crystal & space group & theory & formation energy [eV atom⁻¹] \\
\hline
LaNiC2 & Amm2 & HSEsol & -0.33 \\
Heusler Ru$_2$VSi & - & revPBE+D3 & -0.66 \\
nickel tantalate (NiTa$_2$O$_6$) & P4$_2$/mnm & PBE0 & -2.67 \\
Cs$_2$PdSe$_8$ & I4$_1$/acd & revTPSS & -0.52 \\